Computed values

PBEsol on HSE06 geometries predicts that a defect pair of a Sn-on-Ga substitution and a Ga-site vacancy in GaAs (gallium arsenide) (charge 0, spin 1, about Cs symmetry, nucleus: As with 3 Ga at 2.44 to 2.46 Å, with the most spin) (remark: probably depends on the cell's size; the isotropic part lacks core polarization; in a test radical the isotropic part was over 25% off the all-electron value) has a ⁷⁵As isotropic hfcc of 119 MHz and a ⁷⁵As dipolar hyperfine coupling A_dip (A∥ = A_iso + 2A_dip) of 39.5 MHz.